Within DFT-r2SCAN, wurtzite Al0.75Sc0.25N alloyed with Mg and Si at 4.17% and 4.17% of the cation sites, respectively (no applied stress, one quasirandom Al32Sc12Si2Mg2N48 supercell, single-domain homogeneous reversal by way of the h-BN-type structure) (remark: the same calculation in r2SCAN+rVV10 missed its lab check; real films switch at far lower fields) is found to have an intrinsic coercive field from the path's steepest slope (forward) of 18.4 MV/cm and an intrinsic coercive field from the path's steepest slope (backward) of 17.9 MV/cm.

vacancy-compensated In-doped Pca2₁ ZrO2, In on 6.25% of cation sites and vacancies on 1.56% of O sites ((001) layer under equibiaxial strain of 0%, one Zr30In2O63 special quasi-random cell, domain-wall-free polarization reversal through the tetragonal phase) was studied in DFT (LDA) (remark: the same calculation in r2SCAN+rVV10 missed its lab check; real films switch at far lower fields), where its intrinsic coercive field from the path's steepest slope (forward) equals 8.2 MV/cm and its intrinsic coercive field from the path's steepest slope (backward) equals 8.4 MV/cm.

Within DFT-r2SCAN, Hf0.5Zr0.5O2 (Pca2₁) doped with Ti at 12.5% of the cation sublattice (biaxially strained (+2%) (111) film, single Hf14Zr14Ti4O64 SQS, coherent polarization reversal by exchange of the polar and nonpolar spacer layers) (remark: the same calculation in r2SCAN+rVV10 missed its lab check; real films switch at far lower fields) is found to have an intrinsic coercive field from the path's steepest slope (forward) of 5.3 MV/cm and an intrinsic coercive field from the path's steepest slope (backward) of 5.2 MV/cm.

Within DFT-r2SCAN, o-Hf0.5Zr0.5O2 (Pca2_1) anion-doped with S on 1.56% of the anion sublattice (stress-free boundary conditions, one quasirandom Hf16Zr16O63S simulation cell, whole-cell polarization switching that swaps polar and spacer layers) (remark: the same calculation in r2SCAN+rVV10 missed its lab check; another path to the same state is lower; real films switch at far lower fields) is found to have an intrinsic coercive field from the path's steepest slope (forward) of 11.1 MV/cm and an intrinsic coercive field from the path's steepest slope (backward) of 11.5 MV/cm.

the polar o-phase of Hf0.5Zr0.5O2 (Pca2₁) (biaxially strained (-2%) (011) film, single Hf16Zr16O64 SQS, coherent polarization reversal by exchange of the polar and nonpolar spacer layers) was studied in DFT (LDA) (remark: the same calculation in r2SCAN+rVV10 missed its lab check; real films switch at far lower fields), where its intrinsic coercive field from the path's steepest slope (forward) equals 12.4 MV/cm and its intrinsic coercive field from the path's steepest slope (backward) equals 12.4 MV/cm.

wurtzite AlN alloyed with Zn and Zr at 8.33% and 8.33% of the cation sites, respectively (uniform switching path through layered-hexagonal, (0001) film, ε_biax = +3%, one quasirandom Al40Zn4Zr4N48 cell) was studied in DFT-PBEsol (remark: the same calculation in r2SCAN+rVV10 missed its lab check; real films switch at far lower fields), where its intrinsic coercive field from the path's steepest slope (forward) equals 15.5 MV/cm and its intrinsic coercive field from the path's steepest slope (backward) equals 16.0 MV/cm.

Within DFT-r2SCAN, HfO2 (Pca2₁) doped with Sn at 6.25% of the cation sublattice ((001) epitaxial film, biaxial strain of +2%, alloy modelled by one Hf30Sn2O64 SQS, spatially uniform switching by oxygen transit through the metal planes, via Pbcm) (remark: the same calculation in r2SCAN+rVV10 missed its lab check; real films switch at far lower fields) is found to have an intrinsic coercive field from the path's steepest slope (forward) of 17.8 MV/cm and an intrinsic coercive field from the path's steepest slope (backward) of 17.8 MV/cm.